With rev-vdW-DF2, we obtain for free-standing 2H-WSe2 monolayer containing Ta_W beside V_Se (remark: a carrier spreads over the cell; such values missed their lab check) a transition level above valence band (0/-1) of 0.42 eV, a transition level below conduction band (0/-1) of 1.18 eV and a transition level relative to the vacuum level (0/-1) of -4.89 eV.